{"formula": "PrRh2B2C", "sg": "I4/mmm", "xc": "r²SCAN", "D(EF) [per eV per atom]": 0.31}
{"formula": "ZnCu4Ca2Si3", "sg": "P-4m2, no. 115", "xc": "r²SCAN", "D(EF) [per eV per atom]": 0.39}
{"formula": "Ni2La3As2N3", "sg": "I4/mmm, no. 139", "xc": "r²SCAN", "D(EF) [per eV per atom]": 0.36}
{"formula": "AgTe2", "sg": "P63/mmc, no. 194", "xc": "r2SCAN+rVV10", "D(EF) [per eV per atom]": 0.46}
{"formula": "Ca2GaAl", "sg": "P4/mmm", "xc": "r²SCAN", "D(EF) [per eV per atom]": 0.43}
{"formula": "IrRh3Ca2Sb4", "sg": "P-4m2, no. 115", "xc": "r²SCAN", "D(EF) [per eV per atom]": 0.54}
{"formula": "Au2Ca3", "sg": "R-3, no. 148", "xc": "r²SCAN", "D(EF) [per eV per atom]": 0.53}
{"formula": "Pt2HfY2", "sg": "P4/mbm, no. 127", "xc": "r²SCAN", "D(EF) [per eV per atom]": 0.80}
{"formula": "Ni4GaB", "sg": "Immm", "xc": "r²SCAN", "D(EF) [per eV per atom]": 0.58}
{"formula": "Zn7Ag3", "sg": "C2/m, no. 12", "xc": "r²SCAN", "D(EF) [per eV per atom]": 0.22}
{"formula": "Zn4Pt4Ca", "sg": "P42/nmc, no. 137", "xc": "r²SCAN", "D(EF) [per eV per atom]": 0.35}
{"formula": "GaZn5Mg6", "sg": "Cmmm, no. 65", "xc": "r²SCAN", "D(EF) [per eV per atom]": 0.29}
{"formula": "Nd3Pt2", "sg": "R-3", "xc": "r²SCAN", "D(EF) [per eV per atom]": 0.90}
{"formula": "IrFe14Mn", "sg": "Cmmm, no. 65", "xc": "r²SCAN", "D(EF) [per eV per atom]": 0.57}
{"formula": "Au2PtBa6P", "sg": "R3, no. 146", "xc": "r²SCAN", "D(EF) [per eV per atom]": 0.92}
{"formula": "Ag5Mg", "sg": "Cmmm, no. 65", "xc": "r²SCAN", "D(EF) [per eV per atom]": 0.27}
{"formula": "CuCaSb", "sg": "P-6m2, no. 187", "xc": "r²SCAN", "D(EF) [per eV per atom]": 0.15}
{"formula": "SnAu2U", "sg": "I4/mmm, no. 139", "xc": "r²SCAN", "D(EF) [per eV per atom]": 0.42}
{"formula": "PdBi2O4", "sg": "I4cm, no. 108", "xc": "r²SCAN", "D(EF) [per eV per atom]": 0.14}
{"formula": "PbOs2Ce6", "sg": "C2/m, no. 12", "xc": "r²SCAN", "D(EF) [per eV per atom]": 1.73}
{"formula": "Ni3V2Si", "sg": "R-3m, no. 166", "xc": "r²SCAN", "D(EF) [per eV per atom]": 0.95}
{"formula": "Pt5Ta4Mg", "sg": "P4/mmm, no. 123", "xc": "r²SCAN", "D(EF) [per eV per atom]": 0.39}
{"formula": "RhNi2S4", "sg": "P-1, no. 2", "xc": "r²SCAN", "D(EF) [per eV per atom]": 0.30}
{"formula": "SnDy3C", "sg": "Pm-3m, no. 221", "xc": "r²SCAN", "D(EF) [per eV per atom]": 0.40}